According to DFT (r2SCAN), beta-RbCrCl₃ (remark: not the ground state) has a net magnetic moment μ of 0.8 μ_B/atom.

According to PET-OMat-S (machine-learned potential), monoclinic Ca₂Pd₂In₃ (space group C2/m, No. 12) has a bulk modulus K of 57 GPa.

According to DFT-PBEsol, tetragonal Ti₃TaRu₂ (space group P4/mmm, No. 123) has a lowest zone-center optical phonon frequency (negative if imaginary) of 96.13 cm⁻¹.

According to r2SCAN+SOC, TaIr8Al27 (space group R3m) (far pair) has a DOS near EF (about ±0.4 eV) of 0.166 states/eV per atom.

At the DFT-PBEsol level, the (110) surface of Ta2SnO6 (space group C2/m) (10.6 Å film) shows an ionization energy of 7.1 eV.

According to DFT (LDA), monoclinic Mo₄Se₂STe₅ (space group Cm, No. 8) (remark: doubtful: it includes the strain energy of another functional's geometry) has a ΔE_mix vs. Cm Mo₄S₃Te₅ and Cm Mo₄Se₃Te₅ of 1.477 meV per atom.

According to hybrid DFT (HSE06), Co4Ni2Pt3Cu (space group Cm) has a DOS near EF (about ±0.4 eV) of 0.270 states/eV per atom, a spin polarization near the Fermi level of -16.62 % and a highest spin moment of any atom of 2.256 μB.

According to DFT (r2SCAN), a neutral W-on-Se antisite (site 1 of 2) in NbW4S8Se2 (space group Cm) (30-atom cell) (remark: doubtful: the average over energy may be far from the value at the Fermi level itself, and can even change the other way) has a DOS near EF (about ±0.4 eV) of 0.226 states/eV per atom.

According to DFT-PBEsol, a neutral K vacancy defect (14-fold site) in rhombohedral K₃Au₃As₂ (space group R-3m, No. 166) (32-atom cell, from the pure elements) has an E_f of 1.9 eV.

According to DFT (r2SCAN), hexagonal PdAg (11-20) (space group P-6m2, No. 187) (7.0 Å film) has a DOS near EF (about ±0.2 eV) of 0.512 states/eV per atom.

According to LAK, a neutral Zr vacancy in Zr2MoB6 (space group P6/mmm) (27-atom cell, from the pure elements) (remark: doubtful: it includes the strain energy of another functional's geometry) has an E_f of 3.2 eV.

According to optB88-vdW, the (11-20) surface of MgInVCl6 (space group P312) (12.6 Å film) has a net magnetic moment μ of 0.2 μ_B/atom.

At the GAM level, a Li-on-Ge substitution in orthorhombic Cu₂GeSe₃ (1 in 5) (remark: doubtful: it includes the strain energy of another functional's geometry) shows a substitution energy E_sub of -0.4 eV.

At the optB86b-vdW level, a sheet of WSeTe (space group Pmmn) (2 layers) shows an ionization energy of 5.0 eV.

According to DFT (r2SCAN), orthorhombic Y₂Sc₆Sb₃As₅ (space group Imm2, No. 44) has a formation enthalpy of -1.4 eV/atom.

According to HISS, a neutral Hf-on-Ti antisite (site 1 of 2) in HfTi2SiO8 (space group Cmm2) (48-atom cell) has a calculated widest DOS gap near the Fermi level EF of 4.280 eV and a calculated energy gap between occupied and unoccupied states of 4.280 eV.

According to evGW@r2SCAN, cubic Y₂MnSe₄ (space group Fd-3m, No. 227) has a calculated widest DOS gap near the Fermi level EF of 1.873 eV and a calculated energy gap between occupied and unoccupied states of 1.873 eV.

According to rMS-RPBEl, the (010) surface of Zr5FePt2 (space group Pbam) (10.3 Å film) (remark: doubtful: it includes the strain energy of another functional's geometry) has a surface energy γ of 1.6 J m⁻².

According to DFT (r2SCAN), LaCoC2 (space group Amm2) has a DOS near EF (about ±0.4 eV) of 0.398 states/eV per atom.

At the hybrid DFT (HSE06) level, FePd2O6 (space group P-31m) shows a net magnetic moment μ of 0.2 μ_B/atom.

At the DFT-PBEsol level, orthorhombic Ta₂SnSe₄ (100) (space group Imm2, No. 44) (3.4 Å film) shows a calculated band gap Eg of 0.0 eV.

At the DFT (LDA) level, trigonal InAlBP₃ (11-20) (space group P3m1, No. 156) (3.7 Å film) shows an ionization energy of 5.8 eV.

According to DFT (r2SCAN), a K-on-Sr substitution in tetragonal SrCa₂Cu₂ (space group P4/mbm, No. 127) (1 in 6) has a substitution energy E_sub of 0.8 eV.

According to hybrid DFT (HSE06), a Cd-on-Ta substitution in B-Ta₂O₅ (1 in 8) has a calculated widest DOS gap near the Fermi level EF of 2.162 eV, a calculated energy gap between occupied and unoccupied states of 2.162 eV, a cell spin magnetic moment of 3 μB and a highest spin moment of any atom of 1.124 μB. Experiment gives undoped Ta2O5 (phase not stated) a band gap of 3.9 eV.